otherwise H-covered Si(110), gain peak (mostly the Ge-H stretch of GeH bonded to two Ge and two Si) in the infrared difference spectrum (after less before, reacting groups only, field normal to the surface, 20 cm-1 line width) of the step GeH3* → GeH* + H2(g) (at two bonded surface atoms (Ge-GeH3 and Ge-H)), 1.3 nm² cell by r2SCAN+rVV10 (remark: the product may have lower forms) → harmonic wavenumber 2035 cm-1
molybdenite (molybdenum(IV) sulfide) (space group P6_3/mmc), C–Cl defect pair (C_S–Cl_S), 2H polytype, at the measured lattice, charge -1, C3v symmetry, local vibrational mode: the 2nd highest of 2 by HSE06 → harmonic wavenumber 619 cm-1
OH-terminated α-cristobalite SiO2(101) with 4.9 single Si-OH groups per nm², band of the bend of CH bonded to two C (the 5th highest in wavenumber of 7 such; one mode per cell) at the reacting site after the step O-H* + SiPh(OMe)3 → O-SiPh(OMe)2* + MeOH, in-plane cell area of 1.6 nm² by rev-vdW-DF2 (remark: such values missed their lab check in r2SCAN+rVV10; the product may have lower forms) → harmonic wavenumber 905 cm-1
gaseous SO2F⁻, singlet, anion of: fluorodioxosulfur by ωB97X-D3(BJ) → harmonic wavenumber (mode 1 of 6 in ascending order) 358 cm-1, harmonic wavenumber (mode 2 of 6 in ascending order) 386 cm-1, harmonic wavenumber (mode 3 of 6 in ascending order) 527 cm-1, harmonic wavenumber (mode 4 of 6 in ascending order) 605 cm-1, harmonic wavenumber (mode 5 of 6 in ascending order) 1149 cm-1, harmonic wavenumber (mode 6 of 6 in ascending order) 1250 cm-1